Calculated properties

CaSn2S3 (P-3m1) by PET-MAD-S 1.6 (machine-learned potential) -> lowest zone-center optical phonon frequency (negative if imaginary) 28.09 cm-1
Al₂Ga₂N₃P (Cmm2, orthorhombic), under biaxial strain of +1% in the (001) plane by r2SCAN meta-GGA -> energy relative to the unstrained structure 1.864 meV atom⁻¹, average in-plane stress (tensile positive) 2.276 GPa
PtY₂Zn (Amm2, orthorhombic) by HSE06 hybrid DFT -> calculated electronic band gap 0.00 eV
Al₃NiTi₂ (P3m1, trigonal), using the Ti₂AgAl₃ cell parameters by PET-OMat-S (machine-learned potential) -> lowest zone-center optical phonon frequency (negative if imaginary) 42.54 cm-1
BaO₆SrZr₂ (P6̄m2, hexagonal) by optB86b-vdW (remark: doubtful: it includes the strain energy of another functional's geometry) -> formation energy -3.48 eV/atom
Na2NiO2 (R-3m) by r2SCAN meta-GGA (remark: without LO-TO splitting) -> maximum zone-center phonon frequency (no LO-TO splitting) 450 cm-1
SrMgZn5 (I-4m2) by r2SCAN meta-GGA -> formation energy -0.17 eV/atom
AuLi₂NaO (P4/mmm, tetragonal) by vdW-DF3-opt2 (remark: doubtful) -> lowest zone-center optical phonon frequency (negative if imaginary) 57.54 cm-1
STe₅Zn₆ (Cm, monoclinic), under biaxial strain of +1% in the (001) plane by r²SCAN+D3(BJ) -> volume per atom 27.1 A^3/atom
LaOsSi₃ (I4mm, tetragonal), under biaxial strain of -2% in the (001) plane by rev-vdW-DF2 -> volume per atom 17.9 A^3/atom
AuBaNaTe₂ (P2/c, monoclinic) by r²SCAN+rVV10 (remark: doubtful: it includes the strain energy of another functional's geometry) -> formation energy -1.17 eV/atom
HfNbPd (P4/nmm, tetragonal), using the HfNbAg cell parameters by r2SCAN meta-GGA -> calculated electronic band gap 0.00 eV